Simulation summary

PET-OMAD-S (machine-learned potential) gives Ta2WCN2 (Amm2) (+1.5% uniaxial strain parallel to [010]) an energy difference ΔE with respect to the unstrained lattice of 3.396 meV atom⁻¹ and a longitudinal stress in uniaxial tension (+) or compression (−) of 6.311 GPa.
MACE-MPA-0 (machine-learned potential) predicts that ScInGaAlO6 (R3) (+3% (0001) biaxial strain) has an energy difference ΔE with respect to the unstrained lattice of 21.86 meV atom⁻¹ and a mean in-plane normal stress in the tension-positive convention of 10.37 GPa.
GFN1-xTB (tight binding) predicts that InGaN2 (P3m1) (-1.2% uniaxial strain along [1-100]) has an energy difference ΔE with respect to the unstrained lattice of 0.699 meV atom⁻¹ and a longitudinal stress in uniaxial tension (+) or compression (−) of -1.260 GPa.
rigid-ion Morse (force field) gives Mg3Zn5O8 (P3m1) (+2% biaxial strain in the (11-20) plane, other dimensions held) an energy difference ΔE with respect to the unstrained lattice of 8.129 meV atom⁻¹ and a mean in-plane normal stress in the tension-positive convention of 5.303 GPa.
PET-MAD-S 1.6 (machine-learned potential) gives LuNaSSe (I4_1md) (+0.5% uniaxial strain parallel to [110]) an energy difference ΔE with respect to the unstrained lattice of 0.182 meV atom⁻¹ and a longitudinal stress in uniaxial tension (+) or compression (−) of 0.494 GPa.
GFN1-xTB (tight binding) predicts that anatase (TiO2) (+1.6% (100) biaxial strain) has an energy difference ΔE with respect to the unstrained lattice of 1.745 meV atom⁻¹ and a mean in-plane normal stress in the tension-positive convention of 1.647 GPa.
PBE+D3(BJ) predicts that ZrSnSSe3 (P3m1) (+1% (0001) biaxial strain) has an energy difference ΔE with respect to the unstrained lattice of 1.979 meV atom⁻¹ and a mean in-plane normal stress in the tension-positive convention of 1.304 GPa.
PET-OMat-S (machine-learned potential) gives Sb10Te3 (R-3m) ((0001)-plane biaxial strain: +3%, cell clamped out of plane) an energy difference ΔE with respect to the unstrained lattice of 14.87 meV atom⁻¹ and a mean in-plane normal stress in the tension-positive convention of 2.294 GPa.
DFT (PBE) gives AgInCr2O8 (I-4) (+0.8% (001) biaxial strain) (remark: doubtful) an energy difference ΔE with respect to the unstrained lattice of 0.517 meV atom⁻¹ and a mean in-plane normal stress in the tension-positive convention of 0.956 GPa.
DFT (PBE) gives double perovskite MgLa2TiO6 (-3% (001) biaxial strain) an energy difference ΔE with respect to the unstrained lattice of 19.84 meV atom⁻¹ and a mean in-plane normal stress in the tension-positive convention of -8.527 GPa.
GFN1-xTB (tight binding) predicts that rock salt AgCl (-1.5% uniaxial strain parallel to [001]) has an energy difference ΔE with respect to the unstrained lattice of 1.269 meV atom⁻¹ and a longitudinal stress in uniaxial tension (+) or compression (−) of -1.260 GPa.
DFT (PBE) gives ordered Mg0.5Zn0.5O (R-3m) (-0.8% (0001) biaxial strain) an energy difference ΔE with respect to the unstrained lattice of 1.498 meV atom⁻¹ and a mean in-plane normal stress in the tension-positive convention of -2.803 GPa.
CHGNet 0.3.0 (machine-learned potential) predicts that OsSbSe (P2_1/c) (+1.6% (001) biaxial strain) has an energy difference ΔE with respect to the unstrained lattice of 4.079 meV atom⁻¹ and a mean in-plane normal stress in the tension-positive convention of 2.024 GPa.
GFN1-xTB (tight binding) gives wurtzite InAs (P6_3mc) (-2% (0001) biaxial strain) an energy difference ΔE with respect to the unstrained lattice of 6.044 meV atom⁻¹ and a mean in-plane normal stress in the tension-positive convention of -1.732 GPa.
DFT (r2SCAN) predicts that Cs4CdPb3Br12 (Im-3m) (+2.4% biaxial strain in the (001) plane) has an energy difference ΔE with respect to the unstrained lattice of 6.850 meV atom⁻¹ and a mean in-plane normal stress in the tension-positive convention of 1.147 GPa.
PET-OMAD-S (machine-learned potential) predicts that NaSnP (P6_3mc) (+2% (10-10) biaxial strain) has an energy difference ΔE with respect to the unstrained lattice of 3.852 meV atom⁻¹ and a mean in-plane normal stress in the tension-positive convention of 1.192 GPa.
PET-OMAD-S (machine-learned potential) predicts that NaYBi6 (P4/mmm) (+1.5% uniaxial strain parallel to [001]) has an energy difference ΔE with respect to the unstrained lattice of 0.426 meV atom⁻¹ and a longitudinal stress in uniaxial tension (+) or compression (−) of 0.316 GPa.
DFT (PBEsol) predicts that CsSrCl3 (Cm) (+1.5% uniaxial strain along [100], other dimensions held) has an energy difference ΔE with respect to the unstrained lattice of 0.591 meV atom⁻¹ and a longitudinal stress in uniaxial tension (+) or compression (−) of 0.483 GPa.
MACE-MPA-0 (machine-learned potential) predicts that ordered LiTa0.5Nb0.5O3 (R-3) (+1.5% (0001) biaxial strain) has an energy difference ΔE with respect to the unstrained lattice of 3.757 meV atom⁻¹ and a mean in-plane normal stress in the tension-positive convention of 3.557 GPa.
AM05 predicts that ordered In0.25Ga0.75As0.5Sb0.5 (P3m1) (+0.8% (0001) biaxial strain) has an energy difference ΔE with respect to the unstrained lattice of 1.274 meV atom⁻¹ and a mean in-plane normal stress in the tension-positive convention of 0.897 GPa.
DFT (PBE) gives ordered InP0.25As0.25Sb0.5 (R3m) (+2% (0001) biaxial strain) an energy difference ΔE with respect to the unstrained lattice of 6.883 meV atom⁻¹ and a mean in-plane normal stress in the tension-positive convention of 1.640 GPa.
MACE-MPA-0+D3(BJ) (machine-learned potential) gives ordered GaTe0.5Se0.5 (R3m) (-1.5% (0001) biaxial strain) an energy difference ΔE with respect to the unstrained lattice of 3.225 meV atom⁻¹ and a mean in-plane normal stress in the tension-positive convention of -1.298 GPa.
DFT (PBE) gives CuAlSSe (R3m) ((11-20)-plane biaxial strain: -2.25%, cell clamped out of plane) an energy difference ΔE with respect to the unstrained lattice of 6.776 meV atom⁻¹ and a mean in-plane normal stress in the tension-positive convention of -2.559 GPa.
PET-OMat-S (machine-learned potential) predicts that BaPbZr2O6 (P4/mmm) (+1.5% uniaxial strain parallel to [110]) has an energy difference ΔE with respect to the unstrained lattice of 2.112 meV atom⁻¹ and a longitudinal stress in uniaxial tension (+) or compression (−) of 3.031 GPa.
PET-OMat-S (machine-learned potential) predicts that LaYAu2Bi4 (P4mm) (-1% uniaxial strain parallel to [100]) has an energy difference ΔE with respect to the unstrained lattice of 0.381 meV atom⁻¹ and a longitudinal stress in uniaxial tension (+) or compression (−) of -0.464 GPa.
DFT (PBE) gives hexagonal ZnSe (+1% (0001) biaxial strain) an energy difference ΔE with respect to the unstrained lattice of 1.498 meV atom⁻¹ and a mean in-plane normal stress in the tension-positive convention of 1.147 GPa.
PET-OMAD-S (machine-learned potential) gives AuScSe2 (P3m1) (+2.4% (11-20) biaxial strain) an energy difference ΔE with respect to the unstrained lattice of 2.858 meV atom⁻¹ and a mean in-plane normal stress in the tension-positive convention of 0.770 GPa.
Tersoff (force field) predicts that GeSi2 (C2/c) (-3.6% (001) biaxial strain) has an energy difference ΔE with respect to the unstrained lattice of 36.20 meV atom⁻¹ and a mean in-plane normal stress in the tension-positive convention of -8.021 GPa.
DFT (LDA) gives ordered In0.5Ga0.5S0.25Se0.75 (P3m1) (+2.4% (0001) biaxial strain) an energy difference ΔE with respect to the unstrained lattice of 8.479 meV atom⁻¹ and a mean in-plane normal stress in the tension-positive convention of 2.205 GPa.
PET-OMat-S (machine-learned potential) gives a two-dimensional structure of RuFeBr6 (+0.8% in-plane biaxial strain) an energy difference ΔE with respect to the unstrained lattice of 1.113 meV atom⁻¹ and a mean normal membrane stress (tension positive) of -0.358 N/m.
PET-OMAD-S (machine-learned potential) predicts that ordered Si0.5Ge0.25Sn0.25 (P-4m2) (+1.6% strain along [110], no Poisson relaxation) has an energy difference ΔE with respect to the unstrained lattice of 1.892 meV atom⁻¹ and a longitudinal stress in uniaxial tension (+) or compression (−) of 1.588 GPa.
Stillinger-Weber (force field) gives ordered ZnS0.5Te0.5 (P3m1) (-1.5% uniaxial strain parallel to [1-100]) an energy difference ΔE with respect to the unstrained lattice of 2.117 meV atom⁻¹ and a longitudinal stress in uniaxial tension (+) or compression (−) of -1.868 GPa.